monoclinic MgAlO(PO₄) (space group C2/m) / r²SCAN / magnetization M: 0.00 μ_B/atom
orthorhombic Hf₃CoN (space group Cmcm) / r2SCAN+rVV10 / magnetization M: 0.14 μ_B/atom
hexagonal CaRhBi (space group P-62m) / r²SCAN / magnetization M: 0.00 μ_B/atom
hexagonal RbScBr₃ (space group P6₃/mmc) / r²SCAN / magnetization M: 0.02 μ_B/atom